DFT results

Crystal; Symmetry; System; expt.; Functional; Result
Re4Ag; I4/mmm; -; -; SevenNet-l3i5 (machine-learned potential); "isotropic shear modulus μ (Hill approximation) 61.71 GPa; E_VRH 172.4 GPa; elastic stiffness constant C11 395.1 GPa; elastic stiffness constant C12 176.2 GPa; elastic stiffness constant C13 250.3 GPa; elastic stiffness constant C33 363.8 GPa"
Li₂TaAsO₆; No. 146; -; -; CHGNet 0.3.0+D3(BJ) (machine-learned potential); "isotropic shear modulus μ (Hill approximation) 35.57 GPa; E_VRH 93.60 GPa; elastic stiffness constant C11 207.4 GPa; elastic stiffness constant C12 102.8 GPa; elastic stiffness constant C13 29.32 GPa; elastic stiffness constant C33 102.9 GPa"
Ti₆ZnAlC₂; No. 123; -; -; MACE-MPA-0 (machine-learned potential); "isotropic shear modulus μ (Hill approximation) 79.91 GPa; E_VRH 201.4 GPa; elastic stiffness constant C11 261.1 GPa; elastic stiffness constant C12 80.23 GPa; elastic stiffness constant C13 79.31 GPa; elastic stiffness constant C33 258.7 GPa"
PtPdNi₂; No. 119; -; -; EAM (force field); "isotropic shear modulus μ (Hill approximation) 52.82 GPa; E_VRH 145.8 GPa; elastic stiffness constant C11 233.5 GPa; elastic stiffness constant C12 187.0 GPa; elastic stiffness constant C13 182.0 GPa; elastic stiffness constant C33 255.2 GPa"
orthorhombic Li₂NiO₂; -; -; -; r2SCAN; "isotropic shear modulus μ (Hill approximation) 58.00 GPa; E_VRH 147.8 GPa; ν_VRH 0.275; longitudinal wave speed cL in a polycrystal 7.032 km s⁻¹; transverse sound velocity vt of the polycrystalline aggregate 3.920 km s⁻¹"
Ag2TaAsO6; R-3; -; -; MACE-MPA-0 (machine-learned potential); "isotropic shear modulus μ (Hill approximation) 80.05 GPa; E_VRH 209.3 GPa; ν_VRH 0.307; longitudinal wave speed cL in a polycrystal 5.938 km s⁻¹; transverse sound velocity vt of the polycrystalline aggregate 3.132 km s⁻¹; ΘD (elastic) 461.2 K"
ordered In₀.₅Ga₀.₅Sb; No. 156; with the lattice vectors of InAlSb₂; -; PET-OMat-S (machine-learned potential); "isotropic shear modulus μ (Hill approximation) 21.03 GPa; E_VRH 53.60 GPa; elastic stiffness constant C11 68.74 GPa; elastic stiffness constant C12 28.33 GPa; elastic stiffness constant C13 19.62 GPa; elastic stiffness constant C33 83.79 GPa"
Be₂Cd₂HgSe₅; No. 156; -; -; PET-MAD-S 1.6 (machine-learned potential); "isotropic shear modulus μ (Hill approximation) 19.28 GPa; E_VRH 51.57 GPa; elastic stiffness constant C11 69.95 GPa; elastic stiffness constant C12 37.41 GPa; elastic stiffness constant C13 37.09 GPa; elastic stiffness constant C33 127.3 GPa"
Na2Se; P63/mmc; on the lattice of Na2S; -; r2SCAN; "isotropic shear modulus μ (Hill approximation) 19.19 GPa; E_VRH 50.38 GPa; elastic stiffness constant C11 87.95 GPa; elastic stiffness constant C12 59.82 GPa; elastic stiffness constant C13 23.63 GPa"
AuCu3-type ScIn₃; -; -; -; CHGNet 0.3.0 (machine-learned potential); "isotropic shear modulus μ (Hill approximation) 2.98 GPa; E_VRH 8.79 GPa; elastic stiffness constant C11 54.95 GPa; elastic stiffness constant C12 50.83 GPa; elastic stiffness constant C44 3.83 GPa; ν_VRH 0.472"
Co₂CuAl₂; No. 166; -; -; PET-OMat-S (machine-learned potential); "isotropic shear modulus μ (Hill approximation) 55.26 GPa; E_VRH 145.3 GPa; elastic stiffness constant C11 192.0 GPa; elastic stiffness constant C12 109.8 GPa; elastic stiffness constant C13 77.23 GPa; elastic stiffness constant C33 266.2 GPa"
AsTaBr8; P2/m; -; -; PBE+D3(BJ); "isotropic shear modulus μ (Hill approximation) 9.38 GPa; E_VRH 23.49 GPa; ν_VRH 0.252"
Ga₃Al₂N₂As₃; No. 44; -; -; PET-MAD-S 1.6 (machine-learned potential); "isotropic shear modulus μ (Hill approximation) 57.86 GPa; E_VRH 144.4 GPa; ν_VRH 0.248; longitudinal wave speed cL in a polycrystal 5.918 km s⁻¹; transverse sound velocity vt of the polycrystalline aggregate 3.425 km s⁻¹; ΘD (elastic) 437.1 K"
RuCoB₂; No. 119; -; -; PET-OMat-S (machine-learned potential); "isotropic shear modulus μ (Hill approximation) 84.02 GPa; E_VRH 228.2 GPa; elastic stiffness constant C11 363.9 GPa; elastic stiffness constant C12 218.8 GPa; elastic stiffness constant C13 234.6 GPa; elastic stiffness constant C33 312.2 GPa"
SbAgSn₂Al₂; No. 187; -; -; PET-OMat-S (machine-learned potential); "isotropic shear modulus μ (Hill approximation) 6.74 GPa; E_VRH 19.39 GPa; elastic stiffness constant C11 72.15 GPa; elastic stiffness constant C12 64.15 GPa; elastic stiffness constant C13 50.03 GPa; elastic stiffness constant C33 48.22 GPa"
cubic lead zirconate; No. 221; -; C11 = 212 GPa (cubic perovskite, single crystal, paraelectric phase, 151 K above Tc, slightly clamped, Brillouin light scattering), C44 = 71.3 GPa (cubic perovskite, single crystal, paraelectric phase, about 151 K above the antiferroelectric transition, Brillouin light scattering); PW91; "isotropic shear modulus μ (Hill approximation) 77.86 GPa; E_VRH 200.6 GPa; elastic stiffness constant C11 291.9 GPa; elastic stiffness constant C12 90.34 GPa; elastic stiffness constant C44 65.46 GPa"